First-principles data

Crystal; Space group; Case; Method; Remark; Average outward displacement of the defect's nearest neighbors [Å]; Maximum atomic displacement in the host lattice [Å]
Mg2In3; R-3m; neutral In-on-Mg antisite, 35-atom cell; r²SCAN; -; 0.045; 0.105
ordered Ge₀.₇₅Si₀.₂₅; I4̄2d; neutral silicon monovacancy, 64 atoms/cell; r²SCAN; -; -0.234; 0.249
EuAl₂Ge₂; P3̄m1; neutral aluminum-on-europium antisite defect, 30 atoms/cell; GGA-PBEsol; -; -0.143; 0.144
MgPt₄Pd₄; I4/mmm; neutral platinum-on-palladium antisite defect, 27 atoms/cell; r²SCAN; -; 0.001; 0.013
ordered MoS₀.₅Te₁.₅; P3m1; neutral tellurium monovacancy (site 2 of 3), 24 atoms/cell; rev-vdW-DF2; -; -0.094; 0.120
Cu₂RhSe₄; P2/m; neutral selenium monovacancy (next to 2 Cu, 1 Rh and 1 Se), 28 atoms/cell; r²SCAN; -; 0.101; 0.337
RbMnSe₂; I4̄m2; neutral manganese monovacancy, 36 atoms/cell; GGA-PBEsol; -; -0.005; 0.254
Pt₂Ni₂GeSi; P4mm; neutral nickel-on-platinum antisite defect (next to 1 Ge, 4 Ni, 4 Pt and 4 Si), 24 atoms/cell; r²SCAN; -; -0.024; 0.093
HfIrCoAl; F-43m; neutral Al vacancy, 32-atom cell; r²SCAN; -; 0.042; 0.051
RhPO₅; C2/c; neutral rhodium monovacancy, 28 atoms/cell; r²SCAN; -; 0.105; 0.293
La₂Ta₂O₅Se₂; I4/mmm; neutral selenium monovacancy, 33 atoms/cell; r²SCAN; -; -0.012; 0.191
Ti₄VCrN₆; C2/m; neutral titanium monovacancy (site 2 of 2), 24 atoms/cell; r²SCAN; doubtful; 0.077; 0.100
La3AgAl3Ge2; P31m; neutral Ge-on-Al antisite, 27-atom cell; r²SCAN; -; 0.187; 0.308
Cu₄Al₃; R3̄; neutral aluminum monovacancy, 28 atoms/cell; r²SCAN; -; -0.089; 0.312
MgCuSi; P31m; neutral Mg vacancy, 27-atom cell; r²SCAN; -; -0.046; 0.288
V3Cu; Pm-3n; neutral V-on-Cu antisite, 32-atom cell; GGA-PBEsol; -; -0.004; 0.016
BaAg₂SiSe₂Te₂; C2; neutral silicon-on-tellurium antisite defect, 32 atoms/cell; r²SCAN; -; -0.356; 1.156
InSn₃Te₄; P4/mmm; neutral indium monovacancy, 32 atoms/cell; GGA-PBEsol; -; 0.074; 0.129
HfZrMoRh; P4mm; neutral Mo-on-Rh antisite, 32-atom cell; r²SCAN; -; 0.006; 0.026
Al₇As₆Sb; R3m; neutral arsenic monovacancy (site 1 of 6), 42 atoms/cell; r²SCAN; -; -0.201; 0.618
Nb2AsP; Pc; neutral Nb vacancy (next to 4 As and 2 P), 32-atom cell; GGA-PBEsol; -; -0.065; 0.122
Zr₆PdIn; Pm3̄; neutral zirconium-on-indium antisite defect, 32 atoms/cell; r²SCAN; -; -0.007; 0.034
Co₅Ni₂Ge₄; P3m1; neutral cobalt-on-nickel antisite defect (14-fold site), 33 atoms/cell; r²SCAN; -; -0.002; 0.047
Zr₅Pb₃P; P6₃/mcm; neutral phosphorus monovacancy, 36 atoms/cell; r²SCAN; -; -0.017; 0.188